Computed values

Task: estimate the HSE06@PBE result for PbCs2O3 in Cmc21 (under 4 GPa pressure).
Answer: computed direct band gap 3.252 eV

Q: What does DFT-PBEsol give for SnInAg2 in P-6m2 (ε_[0001] = -0.75%, uniaxial)?
A: The computed energy gap is 0.00 eV.

Task: estimate the HSE06@PBE result for ordered Hf0.5Zr0.5O2 in P21/c.
Answer: computed energy gap 5.76 eV

Task: estimate the DFT-PBE result for CeGa3O4 in Amm2 (under 15 GPa pressure).
Answer: density of states at the Fermi energy 0.586 states/eV per atom, spin polarisation of the electronic states near the Fermi level 44.22 % and largest local magnetic moment (spin contribution) 0.481 Bohr magnetons

Task: estimate the DFT-HSE06 result for AgLaOS in P3m1 (under 0.5 GPa pressure).
Answer: computed energy gap 1.07 eV

Task: estimate the DFT-PBEsol result for ReWO6 in P4/mmm (under 9 GPa pressure).
Answer: density of states at the Fermi energy 0.159 states/eV per atom

Q: What does DFT-PBE give for ordered AlSb0.5As0.5 in P-4m2?
A: The bulk modulus K is 57 GPa.

Task: estimate the PET-OMAD-S (machine-learned potential) result for Cd3ZnSe4 in Pm (+0.8% uniaxial strain along [100]).
Answer: cell volume per atom 26.7 Å³ per atom

Task: estimate the MACE-MPA-0 (machine-learned potential) result for CoFeMn in Fmm2.
Answer: cell volume per atom 11.2 Å³ per atom

Q: What does DFT-r2SCAN give for MgZn3Te4 in Amm2 (+0.75% biaxial strain in the (001) plane)?
A: The cell volume per atom is 30.0 Å³ per atom.

Q: What does DFT-PBEsol give for GeC3O8 in C2?
A: The computed direct band gap is 3.941 eV.

Task: estimate the DFT-PBEsol result for CoRu in Cmmm.
Answer: cell volume per atom 12.3 Å³ per atom